First-principles data

[r2SCAN+rVV10] BCl2 adsorbed on bare Cu(111), coverage 1.14 per nm², intact (remark: a lower site may have been missed): net QTAIM charge of the adsorbate = -0.28 e, change in surface work function due to the adsorbate = 0.03 eV, absolute value of the Hirshfeld magnetic moment on the adsorbate = 0.00 Bohr magnetons
[PBE0-D3(BJ)//ωB97X-D3(BJ)] the gas-phase dissociative ionization e⁻ + CF2I → CFI + F⁺ + 2 e⁻ (remark: not checked against measurements): 0 K thermochemical threshold energy = 21.74 eV
[HISS] interstitial oxygen in amorphous indium gallium oxide (In:Ga = 1:2), site hosting a peroxo group at defect charge 0, each O bound to two Ga (1.91, 1.94 Å for one and 1.99, 2.03 Å for the other), Fermi level at the bottom of the conduction band, with respect to 1/2 O2 (remark: a learned potential made the glass; not checked against measurements, and a related check on crystals missed; a single hole may be bound too weakly; one site in one model): defect formation energy, q = -1 = 0.14 eV
[r²SCAN] a-InGaZnO4 at a low density of 5.53 g/cm³, Zn atom (bonded to 4 O; 2.16 Å from the defect) at an O vacancy (charge 0; the missing O was bonded to 1 In, 1 Ga and 1 Zn; nearest metals Zn at 2.2 Å, In at 2.2 Å, Ga at 2.6 Å, Zn at 3.2 Å and Zn at 3.3 Å) (remark: not checked against measurements; a learned potential made the glass; it may ionize in a larger cell; with the core hole its sign may differ): initial-state chemical shift of the Zn 1s binding energy from its mean in the defect-free film = 1.03 eV, Zn 1s BE shift (initial state only, same atom, defective minus pristine) = 0.75 eV